Computed values

Compound & Case & Functional & Remark & ¹⁷O NMR quadrupolar coupling parameter C_Q [MHz] & Electric field gradient asymmetry parameter \\
\hline
a-InGaZnO$_{4}$ (cooling rate 3 K/ps) & O atom (bonded to 1 Ga and 3 Zn; 2.87 Å from the defect) at an O vacancy (charge 0; the missing O was bonded to 1 Ga and 3 Zn; nearest metals Ga at 1.6 Å, Zn at 1.8 Å, Zn at 1.8 Å, Zn at 3.1 Å and Ga at 3.4 Å) & DFT-r2SCAN & such values missed their lab check; a learned potential made the glass & 1.68 & 0.18 \\